Simulation summary

Task: estimate the LDA result for NiIn4Ag in P4/mmm.
Answer: density of states within about 0.4 eV of the Fermi level 0.469 states/eV per atom

Q: What does MS-PBEl give for PuRh3 in R-3m (remark: doubtful: a missing or small moment may come from starting with too little spin, or none)?
A: The density of states within about 0.4 eV of the Fermi level is 3.478 states/eV per atom.

Task: estimate the PBEsol result for a neutral Sc vacancy (site 3 of 3) in Sc5O2 in P-1 (28-atom cell).
Answer: density of states within about 0.4 eV of the Fermi level 1.062 states/eV per atom

Q: What does r²SCAN+rVV10+SOC give for Sc substituting for Nb in Hf2NbC3 in P-3m1 (1 in 4)?
A: The density of states within about 0.4 eV of the Fermi level is 0.186 states/eV per atom.

Q: What does PBEsol give for Au substituting for Cu in CoCuIn2 in P4/mmm (1 in 8)?
A: The density of states within about 0.4 eV of the Fermi level is 0.489 states/eV per atom, the net spin moment of the cell is 0.000 μB and the largest spin moment on one atom is 0.722 μB.

Q: What does vdW-DF-cx+SOC give for Cd at the Pt position in L10 NiPt in P4/mmm (with 12.5% cadmium)?
A: The density of states within about 0.4 eV of the Fermi level is 1.537 states/eV per atom and the largest orbital moment on one atom, in size is 0.070 μB.

Q: What does PBEsol give for neutral N in an interstitial position in Ti6CSb2 in P-62m (27-atom host supercell)?
A: The density of states within about 0.4 eV of the Fermi level is 0.773 states/eV per atom.

Q: What does PBEsol give for Se at the Mo position in cubic BaMoO3 (1 out of 8)?
A: The density of states within about 0.4 eV of the Fermi level is 0.349 states/eV per atom.

Q: What does r²SCAN+rVV10 give for Ge at the Ga position (14-fold site) in YRuGa3 in Pm-3m (1 out of 18)?
A: The density of states within about 0.4 eV of the Fermi level is 0.372 states/eV per atom.

Task: estimate the r²SCAN+D3(BJ) result for Br at the S position (site 4 of 4) in TaPt3S4Se4 in P3m1 (1 out of 12).
Answer: density of states within about 0.4 eV of the Fermi level 0.190 states/eV per atom

Q: What does HSEsol give for BaMg2AgGa in I4mm?
A: The density of states within about 0.4 eV of the Fermi level is 0.547 states/eV per atom.

Q: What does r2SCAN give for BaSrMn2O5 in P4/mmm (remark: not the ground state)?
A: The density of states within about 0.4 eV of the Fermi level is 0.181 states/eV per atom, the spin polarisation near the Fermi level is 98.83 % and the largest spin moment on one atom is 3.466 μB.